compound	space group	system	experiment	method	result
CdGaAsO	R3m	-	-	r²SCAN	density 5.811 g/cc; avg. NN distance rNN 2.125 Å; unit cell dimension a 3.857 Å; unit cell dimension c 18.17 Å; average nearest-neighbor distance at the 4-coordinate O site 2.221 Å
CrMoNi₈	P4/m	-	-	r²SCAN	density 9.396 g/cc; avg. NN distance rNN 2.462 Å; unit cell dimension a 5.596 Å; unit cell dimension c 3.485 Å; mean interatomic distance between molybdenum and its 12 nearest neighbouring atoms 2.513 Å; mean interatomic distance between chromium and its 12 nearest neighbouring atoms 2.464 Å
Mo2SiP	Pmn21	-	-	r²SCAN	density 7.114 g/cc; avg. NN distance rNN 2.486 Å; unit cell dimension a 3.197 Å; unit-cell parameter b 5.671 Å; unit cell dimension c 6.462 Å; average nearest-neighbor distance at the 8-coordinate Si site 2.572 Å
Mg2Zn3S5	Imm2	-	-	r²SCAN	density 3.238 g/cc; avg. NN distance rNN 2.356 Å; unit cell dimension a 3.882 Å; unit-cell parameter b 19.50 Å; unit cell dimension c 5.487 Å; average nearest-neighbor distance at the 4-coordinate S site 2.382 Å
CoSnSi	P21/m	-	-	PBEsol	density 7.354 g/cc; avg. NN distance rNN 2.415 Å; unit cell dimension a 4.535 Å; unit-cell parameter b 4.016 Å; unit cell dimension c 5.305 Å; lattice parameter β (conventional cell) 105.9 deg
Cd₆TeSe₅	P31m	-	-	r²SCAN	density 5.546 g/cc; avg. NN distance rNN 2.670 Å; unit cell dimension a 7.599 Å; unit cell dimension c 7.165 Å; mean interatomic distance between selenium and its 4 nearest neighbouring atoms 2.662 Å; mean interatomic distance between tellurium and its 4 nearest neighbouring atoms 2.818 Å
ordered Ba₀.₅Sr₀.₅PbO₃	I4̄2m	-	-	HSE06	density 8.114 g/cc; avg. NN distance rNN 2.257 Å; unit cell dimension a 5.908 Å; unit cell dimension c 8.623 Å; mean interatomic distance between barium and its 8 nearest neighbouring atoms 2.858 Å; mean interatomic distance between strontium and its 8 nearest neighbouring atoms 2.772 Å
ordered SrTe₀.₈Se₀.₂	C2/m	-	-	PBEsol	density 4.912 g/cc; avg. NN distance rNN 3.221 Å; unit cell dimension a 15.31 Å; unit-cell parameter b 4.610 Å; unit cell dimension c 11.31 Å; lattice parameter β (conventional cell) 119.5 deg
Al₄Se₃Po₂	C2/m	-	-	r²SCAN	density 5.909 g/cc; avg. NN distance rNN 2.647 Å; unit cell dimension a 12.83 Å; unit-cell parameter b 3.915 Å; unit cell dimension c 9.656 Å; lattice parameter β (conventional cell) 117.9 deg
CdAlSbSe	R3m	-	-	r²SCAN	density 4.868 g/cc; avg. NN distance rNN 2.556 Å; unit cell dimension a 4.350 Å; unit cell dimension c 21.24 Å; average distance from the Se site to its first coordination shell 2.430 Å
ordered LuSBr₀.₅I₀.₅	Pmm2	-	-	r2SCAN+D3(BJ)	density 5.725 g/cc; avg. NN distance rNN 2.719 Å; unit cell dimension a 3.993 Å; unit-cell parameter b 5.247 Å; unit cell dimension c 8.595 Å; average nearest-neighbor distance at the 6-coordinate Lu site 2.729 Å
Cs₂Ga₂BiAsO	Cm	-	-	HSE06	density 5.557 g/cc; avg. NN distance rNN 2.511 Å; unit cell dimension a 12.64 Å; unit-cell parameter b 4.337 Å; unit cell dimension c 8.901 Å; lattice parameter β (conventional cell) 120.2 deg
WTi3C4	P-6m2	-	-	r²SCAN	density 7.272 g/cc; avg. NN distance rNN 2.167 Å; unit cell dimension a 6.008 Å; unit cell dimension c 2.742 Å; average nearest-neighbor distance at the 6-coordinate Ti site 2.230 Å
Nb₄Ru₂Mo₃	P3̄m1	-	-	r²SCAN	density 9.836 g/cc; avg. NN distance rNN 2.743 Å; unit cell dimension a 4.500 Å; unit cell dimension c 8.295 Å; average nearest-neighbor distance at the 8-coordinate Ru site 2.753 Å
ZrNbGaC	P63mc	-	-	r²SCAN	density 7.084 g/cc; avg. NN distance rNN 2.384 Å; unit cell dimension a 3.217 Å; unit cell dimension c 13.91 Å; average nearest-neighbor distance at the 12-coordinate Ga site 3.056 Å
AlTiZnGa	Pmmm	-	-	r²SCAN	density 5.854 g/cc; avg. NN distance rNN 2.747 Å; unit cell dimension a 3.863 Å; unit-cell parameter b 3.907 Å; unit cell dimension c 3.945 Å; average nearest-neighbor distance at the 12-coordinate Al site 2.761 Å
Hf₃VAl₂C₂	P3m1	-	-	r²SCAN	density 8.987 g/cc; avg. NN distance rNN 2.364 Å; unit cell dimension a 3.180 Å; unit cell dimension c 14.02 Å; average nearest-neighbor distance at the 3-coordinate Hf site 2.240 Å
PbFeO₃	Pm3̄m	-	-	r²SCAN	density 8.961 g/cc; avg. NN distance rNN 2.091 Å; unit cell dimension a 3.863 Å; average nearest-neighbor distance at the 12-coordinate Pb site 2.731 Å
Sc2FeRuIn2	Amm2	-	-	PBEsol	density 7.649 g/cc; avg. NN distance rNN 2.717 Å; mean interatomic distance between ruthenium and its 14 nearest neighbouring atoms 2.981 Å; mean interatomic distance between iron and its 14 nearest neighbouring atoms 2.981 Å
TeSnO4	P213	-	-	r²SCAN	density 5.042 g/cc; avg. NN distance rNN 1.879 Å; unit cell dimension a 7.422 Å; average nearest-neighbor distance at the 4-coordinate Te site 1.824 Å
HgF₂	Pnma	-	-	HSE06	density 9.498 g/cc; avg. NN distance rNN 2.266 Å; unit cell dimension a 5.881 Å; unit-cell parameter b 3.796 Å; unit cell dimension c 7.475 Å; average nearest-neighbor distance at the 7-coordinate Hg site 2.386 Å
α-NaBH4	F-43m	-	a = 6.148 Å (cubic F-43m, above 190 K); NaBH4 (phase not stated): density = 1.07 g/cm³ (298 K, cubic crystals)	HSE06	density 1.114 g/cc; avg. NN distance rNN 1.440 Å; unit cell dimension a 6.088 Å; average nearest-neighbor distance at the 12-coordinate Na site 2.543 Å
HfPdTe₄	P3̄m1	-	-	r²SCAN	density 7.388 g/cc; avg. NN distance rNN 2.793 Å; unit cell dimension a 4.013 Å; unit cell dimension c 12.82 Å; average nearest-neighbor distance at the 6-coordinate Hf site 2.894 Å
Mg₂SiO₄	Fd3̄m	+2% (110) biaxial strain	unstrained Mg2SiO4 (spinel, Fd-3m): density = 3.549 g/cm³	r²SCAN	density 3.465 g/cc; avg. NN distance rNN 1.789 Å; minimum distance from Si to its nearest neighbors 1.672 Å; largest Si–ligand distance in the first coordination shell 1.676 Å; ε⊥ (normal to the (110) plane) -1.032 %
TiMoCN	P31m	-	-	r²SCAN	density 6.513 g/cc; avg. NN distance rNN 2.045 Å; unit cell dimension a 5.142 Å; unit cell dimension c 5.672 Å; average distance from the Ti site to its first coordination shell 2.126 Å
SrSnS₂	P4/mmm	-	-	r²SCAN	density 4.298 g/cc; avg. NN distance rNN 2.966 Å; unit cell dimension a 4.197 Å; unit cell dimension c 5.932 Å; average nearest-neighbor distance at the 6-coordinate Sr site 2.967 Å
CuIn2	Fm-3m	-	-	r²SCAN	density 7.789 g/cc; avg. NN distance rNN 2.728 Å; unit cell dimension a 6.300 Å; average nearest-neighbor distance at the 8-coordinate Cu site 2.728 Å
KAlSeS	C2	-	-	r²SCAN	density 2.294 g/cc; avg. NN distance rNN 2.541 Å; unit cell dimension a 12.40 Å; unit-cell parameter b 7.049 Å; unit cell dimension c 5.928 Å; lattice parameter β (conventional cell) 98.43 deg
TaW2Si6	C222	-	-	r²SCAN	density 9.683 g/cc; avg. NN distance rNN 2.545 Å; unit cell dimension a 4.676 Å; unit-cell parameter b 8.043 Å; unit cell dimension c 6.539 Å; average nearest-neighbor distance at the 10-coordinate W site 2.641 Å
InS	I4/mmm	-	InS (orthorhombic, Pnnm): density = 5.2 g/cm³ (298 K)	r²SCAN	density 4.195 g/cc; avg. NN distance rNN 2.656 Å; unit cell dimension a 4.843 Å; unit cell dimension c 9.914 Å; average nearest-neighbor distance at the 4-coordinate S site 2.656 Å
InAlO₃	R3c	-	-	r²SCAN	density 6.193 g/cc; avg. NN distance rNN 1.930 Å; unit cell dimension a 5.145 Å; unit cell dimension c 13.32 Å; average nearest-neighbor distance at the 6-coordinate In site 2.195 Å
Cs2NaRhCl6	Fm-3m	-	-	r²SCAN	density 3.667 g/cc; avg. NN distance rNN 2.665 Å; unit cell dimension a 10.31 Å; average nearest-neighbor distance at the 6-coordinate Na site 2.788 Å